First-principles data

Formula  Symmetry  Case  Functional  Remark  Result
hydroxylated (1̄11) surface of monoclinic ZrO₂ with 4.5 bridging OH groups per nm²  -  C atom (bonded to O and 2 C, and to O of the surface) of intact adsorbed acetylacetone (enol), coverage = 0.75/nm2  r2SCAN ΔSCF on r2SCAN+rVV10 geometries  not checked against measurements; at best metastable, as a reacted form is lower; a bond of the surface opens  C 1s core-level binding energy shift ΔEB referenced to C bonded to O and 2 C in the free Hacac molecule (1.25, 1.43 and 1.50 Å from its heavy neighbors) 0.02 eV; initial-state part of the C 1s shift (relative to C bonded to O and 2 C in gaseous Hacac, 1.25, 1.43 and 1.50 Å from its heavy neighbours) 1.25 eV; final-state (screening) part of the C 1s shift (relative to C bonded to O and 2 C in gaseous Hacac, 1.25, 1.43 and 1.50 Å from its heavy neighbours) -1.23 eV
aqueous conversion of [CoF2(H2O)4] (octahedral, quartet) to [CoF2(H2O)3] (trigonal bipyramidal, quartet)  -  liquid water as the balancing species  PBE0-D3(BJ)/SMD//B3LYP-D4 with no outer waters  not checked against measurements  standard Gibbs free energy change at 25 °C -2.2 kJ mol⁻¹
clean Si(001)-2×1 with +1.5% in-plane biaxial strain  -  neutral Sn atom on Si's site, A = 2.44 nm² per surface cell  HSE06-D3(BJ)//r2SCAN+rVV10  r2SCAN+rVV10 missed its lab check  segregation energy from the ninth to the top atomic layer, negative if favourable -0.83 eV; E_seg(9→2), negative = favourable -0.25 eV; E_seg(9→3), inter-row site, negative = favourable -0.34 eV; segregation energy from the ninth to the fourth atomic layer (between the dimer rows), negative if favourable -0.25 eV; segregation energy from layer 9 to layer 4 (beneath a dimer row), negative if favorable 0.18 eV; ΔE_seg (L9 → L6), <0 favourable -0.01 eV
α-quartz SiO2  P3221  Tc on Si's site, charge +2, spin 1/2, about C2 symmetry, nucleus: O with 1 Si at 1.74 Å and 1 Tc at 1.74 Å, 1.74 Å from the atom with the most spin, mean of 2 alike  DD-PBE0 on HSE06 geometries  -  ¹⁷O isotropic hyperfine coupling constant -11.5 MHz; uniaxial hyperfine constant b of the oxygen-17 nucleus (A∥ = a + 2b) -20.7 MHz; quadrupolar coupling constant χ of oxygen-17 -4.93 MHz; site spin magnetisation (Voronoi-cell integration) 0.093 electrons
amorphous In-Zn-O with In:Zn = 1:3  -  O vacancy holding two H (charge +1; as two H on metals; the missing O was bonded to 2 In and 2 Zn; nearest metals Zn at 1.8 Å, Zn at 2.4 Å, In at 2.5 Å, In at 2.6 Å and Zn at 2.7 Å)  HSE  not checked against measurements; a learned potential made the glass; the structure isn't a minimum in HSE06  energy measured from the midpoint of the two neighbouring charge states' energies (never thermodynamically stable if positive) 2.08 eV
ZrHfO₄  Pc  Ge_Hf, polar orthorhombic phase, Hf and Zr in alternate (001) planes, charge +1, spin 1/2, about C1 symmetry, nucleus: Zr with 7 O at 2.01 to 2.39 Å, 2.39 Å from the atom with the most spin  r2SCAN on HSE06 geometries  the isotropic part lacks core polarization; in a test radical the isotropic part was over 25% off the all-electron value  axial hyperfine parameter b of ⁹¹Zr (defined by A∥ = a + 2b) -0.43 MHz
adsorbate-free Ru(0001)  -  surface Ru atom (bonded to 9 Ru, and to N of the adsorbate; 0.1 Å above the adsorbate-free surface's top heavy atom; one of 3 alike) beside intact adsorbed NO, coverage = 0.99/nm2  r2SCAN on r2SCAN+rVV10 geometries  -  Bader effective charge of ruthenium in the ground state 0.15 e; Ru Bader charge (core-hole state, incl. hole charge) -0.15 e
a-HfO₂ (6.7 OH/nm²)  -  Cl atom (in Cl3Hf; bonded to Hf; one of 2 alike) of the adsorbed product of the step O-H* + HfCl4 → O-HfCl3* + HCl, coverage = 0.84/nm2  r2SCAN ΔSCF on r2SCAN+rVV10 geometries  not checked against measurements; one small patch, and a learned potential made the glass; the product may have lower forms  Cl 2p3/2 XPS chemical shift referenced to the Cl atom bonded to Hf in the free HfCl₄ molecule -3.00 eV; Cl 2p3/2 initial-state shift vs. Hf-bound Cl in HfCl₄(g) -2.15 eV; screening contribution to the Cl 2p3/2 binding energy shift with respect to Cl bound to Hf in gaseous HfCl₄ -0.85 eV
amorphous InGaZnO₄ (a-InGaZnO₄)  -  Zn atom (bonded to 4 O; 2.81 Å from the defect) at an O vacancy holding two H (charge +2; as one H on metal and a hydroxyl; the missing O was bonded to 3 In and 1 Zn; nearest metals In at 2.0 Å, In at 2.3 Å, In at 2.4 Å, Zn at 2.4 Å and Zn at 3.0 Å)  LAK on r2SCAN geometries  such values missed their lab check; a learned potential made the glass  C_Q (e²qQ/h) of ⁶⁷Zn 28.7 MHz
monoclinic (P21/c) ZrO2 with Sn on 3.12% of the cation sites and uncompensated vacancies on 1.56% of the O sites  -  stress-free, one quasi-random Zr31SnO63 cell  r2SCAN+rVV10  -  lattice parameter β of the monoclinic cell 98.8 °; volume per cation site 34.95 Å3
Ruddlesden-Popper-type Ca₃Hf₂O₇  -  (001) film at 0% biaxial strain, space group Cmc21, the ideal Ruddlesden-Popper cell's axes a ≤ b  GGA-PBEsol  not checked against measurements  a-axis lattice constant 4.002 Å; b 4.002 Å; c 19.703 Å; volume per f.u. 157.77 Å3; average inter-octahedral bond angle at the shared anions 146.9 °
polar orthorhombic Hf₀.₅Zr₀.₅O₂ (space group 29) with cation-site Mg at 6.25% and compensating O vacancies on 3.12% of the O sublattice  -  film orientation (001), biaxial strain -2%, alloy model: one Hf₁₅Zr₁₅Mg₂O₆₂ SQS, domain state: single, tensor axes: 1 = long axis, 3 = P direction from the fluorite reference  GGA-PBEsol  not checked against measurements  33 component of the piezoelectric stress tensor e 0.12 C/m²; 31 component of the piezoelectric stress tensor e 0.61 C/m²; 32 component of the piezoelectric stress tensor e -1.19 C/m²; 15 component of the piezoelectric stress tensor e 0.31 C/m²; 24 component of the piezoelectric stress tensor e 1.02 C/m²
MgO  -  C_O, spin-1/2 defect with charge -1 in a roughly D3d configuration  DD-PBE0 on HSE06 geometries  -  integrated spin density summed over all C sites 0.70 electrons; integrated spin density summed over all Mg sites 0.17 electrons; integrated spin density summed over all O sites 0.12 electrons
hydrogen-terminated Si(001)-2×1 surface with SB steps in the rebonded configuration  -  reaction Ge2H6(g) + H* → GeH3* + GeH4(g) (exchange with a surface group; the molecule's Ge atom gives one of its own H atoms to the leaving group, and takes the surface's) at a surface Si atom that is rebonded to a step, A = 4.73 nm² per surface cell  r2SCAN+rVV10  the saddle covers only part of the step  ΔZPE‡ (transition state minus adsorbed state) -0.08 eV; difference in zero-point energy between the transition state and the separated reactants -0.07 eV
bare W(110) substrate  -  ordered monolayer of the thiol C10H5F17S (R-SH → RS* + ½ H2, R = 1H,1H,2H,2H-perfluorodecyl), 3.54 molecules per square nanometre, with 1 in the computational cell  optB88-vdW on rev-vdW-DF2 geometries  not checked against measurements  SAM formation energy per molecule vs the unfunctionalized surface and gas-phase precursor (negative if exothermic) -3.45 eV
ZnCl on Mo(110)  -  -  optB88-vdW//rev-vdW-DF2  the same calculation in rev-vdW-DF2 missed its lab check; some starts fell apart, so it may be short-lived  E_f [reference phases: Zn(s), HCl(g), H₂(g)] -1.98 eV
CH₃O* dissociation to CH₃* + O* at the (111) surface of copper  -  -  harmonic transition-state theory on r2SCAN+rVV10//rev-vdW-DF2  the same calculation in rev-vdW-DF2 missed its lab check on barriers  200 °C forward rate constant, log10(k/s⁻¹) -6.3; 300 °C forward rate constant, log10(k/s⁻¹) -2.9; 400 °C forward rate constant, log10(k/s⁻¹) -0.6; log10 kb (s⁻¹ per site, unit coverages) at 300 °C 0.0
fluorite CoSi₂(111)/CoSi₂(111) interface (Si termination on both sides) with 11.4 × 10¹⁴ C atoms/cm²  -  aligned leads with parallel close-packed rows, layers given bottom to top  r²SCAN  an idealized interface; a lower structure may exist  mean Bader charge of the interlayer's C atoms -0.99 e; smallest distance between an carbon atom and any silicon atom 1.81 Å; smallest distance between an carbon atom and any cobalt atom 2.10 Å
(CH₃)₃CNH₂ on Ir(111)  -  -  rev-vdW-DF2  -  nearest surface Ir distance from adsorbate N 2.18 Å; length of the longest C-C bond within the adsorbed species 1.54 Å; C–N bond length in the adsorbate 1.51 Å
InN  -  Moᵢ  r²SCAN  the guest may have taken a host atom's site  distance between Mo and its nearest neighbor N in the +6 charge state 1.85 Å
the gas-phase dissociation CFBrI → CFI + Br  -  -  PBE0-D3(BJ)//ωB97X-D3(BJ)  not checked against measurements  0 K bond dissociation energy 2.30 eV
gas-phase dissociative attachment (e + W(CO)₄(NH₃) → CO + W(CO)₃(NH₃)⁻)  -  -  B2GP-PLYP-D3(BJ)//ωB97X-D3(BJ)  not checked against measurements  minimum energy thermochemically required for the reaction at 0 K 0.86 eV
β-Si₃N₄(0001) surface terminated with 6.0 NH₂ and 6.0 NH per nm²  -  band of the bend of CH bonded to two C and Hf (the 5th highest in wavenumber of 5 such; 3 modes per cell) at the reacting site after the step N-H* + HfCp(NMe2)3 → N-Hf(C5H5)(NMe2)2* + HNMe2, in-plane cell area of 1.5 nm²  r2SCAN+rVV10  such values missed their lab check in r2SCAN+rVV10; the product may have lower forms  harmonic wave number of the lowest-energy mode in the band 799 cm⁻¹; ω_harm (highest mode of the band) 817 cm⁻¹
Sn₂Zr  Fddd  r²SCAN geometry, a < b < c setting  HSE06 + Boltzmann transport with a constant relaxation time  the same calculation in r2SCAN missed its lab check on Hall coefficients for a constant mean free path; the mean Hall coefficient's sign depends on the scattering that is assumed  ordinary RH at 295 K (H ∥ a, low-field limit, negative if electron-like) -0.954 ×10⁻¹⁰ m³/C; ordinary RH (B ∥ b, B → 0, 295 K) -1.52 ×10⁻¹⁰ m³/C; low-field ordinary Hall coefficient RH at 295 K for B ∥ c -1.83 ×10⁻¹⁰ m³/C; direction-averaged ordinary low-field Hall coefficient RH at 295 K (negative for electrons) -1.43 ×10⁻¹⁰ m³/C